First-principles data

r²SCAN run on CaCu3O4 (211) in Pm-3n, no. 223 finished: vacuum work function = 4.8 eV
r²SCAN run on Al6WO12 in R-3, no. 148 finished: computed bandgap energy = 3.0 eV
r²SCAN run on Pb2ThZrO6 in P4bm, (113) surface finished: γ_surf = 0.5 J/m²
r²SCAN run on CoSbSe in Pbca finished: total magnetic moment per atom = 0.0 μB per atom